At the HISS level, Al on Ga's site with added H near the interface of amorphous Al2O3 on β-Ga2O3(-201) (2.3 Å inside β-phase Ga₂O₃ from interface #1) (remark: one site in one model; shallow levels aren't counted; its depth differs with its charge) shows a stable charge across the gap of β-Ga2O3 of 1 e.